Q: What does GGA-PBE give for Ge₁₁Si (space group P1, triclinic)?
A: The lattice constant a is 4.054 Å, the lattice constant b is 7.045 Å and the lattice constant c is 10.71 Å.

Task: estimate the r²SCAN result for the neutral H interstitial (Hᵢ) in ordered SrIn₀.₅Al₃.₅ (space group C2, monoclinic) (30-atom supercell).
Answer: largest shift of a host atom 0.226 Å

Task: estimate the MACE-MPA-0 (machine-learned potential) result for ordered Al₀.₇₅Ga₀.₂₅N (space group Pm-3m, cubic).
Answer: energy of formation -0.92 eV/atom

Q: What does LDA give for Nb substituting for Ti (site 2 of 3) in TiSiC2 (space group P3m1) (1 in 9) (remark: doubtful: the moment doesn't fit the electron count, so bands are partly filled on this k-mesh)?
A: The net spin moment of the cell is 0.672 μB and the largest spin moment on one atom is 0.115 μB.